Calculated properties

DFT (PBEsol) predicts that the (11-20) surface plane of GdKS2 (R-3m, no. 166) (8.1 Å thick) has an E_surf of 0.71 J/m2.
PBEsol+D3(BJ) gives the (010) surface plane of Zn3HgCdTe5 (Cm, no. 8) (8.8 Å thick) (remark: doubtful: it includes the strain energy of another functional's geometry) an E_surf of 0.56 J/m2.
HSE06 hybrid DFT predicts that the (11-20) surface plane of Rh2Ru (P-3m1, no. 164) (4.0 Å thick) (remark: doubtful: it includes the strain energy of another functional's geometry) has an E_surf of 2.61 J/m2.
DFT (PBEsol) predicts that the (010) surface plane of Pb5SSe3Te (Cm, no. 8) (8.7 Å thick) has an E_surf of 0.35 J/m2.
r2SCAN+rVV10 predicts that the (100) surface plane of YGe (Pnma, no. 62) (15.8 Å thick) (remark: doubtful: it includes the strain energy of another functional's geometry) has an E_surf of 1.80 J/m2.
AM05 gives the (11-20) surface plane of ZnCuLa2Si2 (P-6m2, no. 187) (8.3 Å thick) (remark: doubtful: it includes the strain energy of another functional's geometry) an E_surf of 1.48 J/m2.
SevenNet-l3i5 (machine-learned potential) predicts that the (010) surface plane of ThBa2Li2S5 (C2/m, no. 12) (8.4 Å thick) has an E_surf of 0.60 J/m2.
HSE12s gives the (010) surface of BeCdSe2 (Pna21) (11.9 Å film) (remark: doubtful: it includes the strain energy of another functional's geometry) an E_surf of 0.34 J/m2.
r2SCAN meta-GGA gives the (100) surface plane of Ga2AuPt2 (P4/mbm, no. 127) (7.4 Å thick) an E_surf of 1.24 J/m2.
DFT-LDA predicts that the (11-20) surface plane of AgAuSr (P-6m2, no. 187) (11.8 Å thick) has an E_surf of 1.14 J/m2.
HSE06 hybrid DFT predicts that the (11-20) surface of Mo2C (R-3m) (8.9 Å film) (remark: doubtful: it includes the strain energy of another functional's geometry) has an E_surf of 3.51 J/m2.
r2SCAN+rVV10 predicts that the (100) surface of KNaCdSnS4 (I-4) (7.0 Å film) has an E_surf of 0.42 J/m2.
DFT (PBEsol) predicts that the (11-20) surface of PdNi (P3m1) (5.3 Å film) has an E_surf of 2.08 J/m2.
HISS gives the (001) surface of Au5In2 (C2/c) (11.3 Å film) (remark: doubtful: it includes the strain energy of another functional's geometry) an E_surf of 0.94 J/m2.
DFT (PBEsol) predicts that the (11-20) surface plane of HfY2N3 (P-3m1, no. 164) (10.0 Å thick) has an E_surf of 2.56 J/m2.
HSE06 hybrid DFT predicts that the (110) surface of Hf3ZrC4 (P4/mmm) (11.6 Å film) (remark: doubtful: it includes the strain energy of another functional's geometry) has an E_surf of 1.83 J/m2.